Q: What does HSE06 give for the (11$\bar{2}$0) surface plane of BaCuSb (P6$_3$/mmc, #194) (9.1-Å-thick slab)?
A: The valence band maximum below the vacuum level is 3.59 eV.

Q: What does r²SCAN give for the (11$\bar{2}$0) surface plane of ordered Cd$_{0.4}$Zn$_{0.6}$S$_{0.6}$Se$_{0.4}$ (R3m, #160) (4.0-Å-thick slab)?
A: The valence band maximum below the vacuum level is 6.21 eV.

Q: What does r²SCAN give for the (100) surface plane of Mg$_3$Hf$_2$TiN$_6$ (C2/m, #12) (6.6-Å-thick slab)?
A: The valence band maximum below the vacuum level is 3.96 eV.

Q: What does N12 give for the (100) surface of BeHgZn3Te5 (Imm2) (8.5 Å film)?
A: The valence band maximum below the vacuum level is 4.74 eV.

Task: estimate the HSE06 result for the (010) surface plane of ordered PbS$_{0.2}$Se$_{0.4}$Te$_{0.4}$ (Imm2, #44) (9.3-Å-thick slab).
Answer: valence band maximum below the vacuum level 4.69 eV

Q: What does HISS give for the (100) surface plane of Ga$_5$N$_2$P$_2$As (Imm2, #44) (5.5-Å-thick slab)?
A: The valence band maximum below the vacuum level is 5.35 eV.

Task: estimate the LDA result for the (101) surface plane of Zr$_2$BiO$_2$ (I4/mmm, #139) (7.1-Å-thick slab).
Answer: valence band maximum below the vacuum level 2.98 eV

Task: estimate the GGA-PBEsol result for the (010) surface plane of Ag$_2$CdSiS$_3$Se (Cm, #8) (11.7-Å-thick slab).
Answer: valence band maximum below the vacuum level 5.93 eV

Task: estimate the vdW-DF-C09 result for the (101) surface plane of scheelite-type calcium tungstate (9.5-Å-thick slab).
Answer: valence band maximum below the vacuum level 5.94 eV

Task: estimate the rVV10 result for a 2D form of ordered W$_{0.5}$Mo$_{0.5}$Se$_{0.5}$Te$_{1.5}$ (Pmn2$_1$, #31) (number of layers: 1) (remark: doubtful).
Answer: valence band maximum below the vacuum level 5.13 eV

Task: estimate the r2SCAN+D3(BJ) result for the (11$\bar{2}$0) surface plane of ordered Mg$_{0.25}$Cd$_{0.5}$Zn$_{0.25}$Se (P3m1, #156) (8.4-Å-thick slab).
Answer: valence band maximum below the vacuum level 6.21 eV

Task: estimate the rVV10 result for a sheet of In3GaSe3S (Pm) (1 layer) (remark: doubtful).
Answer: valence band maximum below the vacuum level 6.02 eV

Task: estimate the HSE06 result for the (100) surface plane of LaCN$_2$F (Cmcm, #63) (3.8-Å-thick slab) (remark: doubtful).
Answer: valence band maximum below the vacuum level 7.01 eV

Task: estimate the PBEsol+D3(BJ) result for the (110) surface of Cs5HF4 (I4/m) (20.1 Å film).
Answer: valence band maximum below the vacuum level 2.81 eV

Task: estimate the mBEEF result for the (100) surface plane of SrIn$_2$I$_4$ (C2/m, #12) (12.2-Å-thick slab).
Answer: valence band maximum below the vacuum level 6.10 eV

Task: estimate the TASK result for the (110) surface of FrZnI3 (Cmc21) (14.5 Å film).
Answer: valence band maximum below the vacuum level 5.94 eV